Computed values

RPBE//rev-vdW-DF2 gives CH3CH2CH2* → CH3CH2CH* + H* on Ir(100) (remark: not checked against measurements) a ΔE of reaction with adsorbates at infinite separation of -0.39 eV.